First-principles data

DFT (r2SCAN) gives an O atom (bonded to 3 Zn; to 1 In and 2 Zn without the defect; 2.44 Å from the defect) at an O vacancy (charge +2; the missing O was bonded to 1 In, 1 Ga and 2 Zn; nearest metals Ga at 2.2 Å, Zn at 2.2 Å, Zn at 2.3 Å, In at 2.5 Å and Zn at 2.9 Å) in a-InGaZnO (In:Ga:Zn = 1:3:6) (remark: not checked against measurements; a learned potential made the glass; without the cell's charged background, about 0.2 eV higher per unit of positive charge; with the core hole its sign may differ) an O 1s binding energy shift in the initial-state approximation, relative to the O mean in the pristine film of -0.11 eV and a defect-induced initial-state shift in the O 1s binding energy of the same atom of 0.05 eV.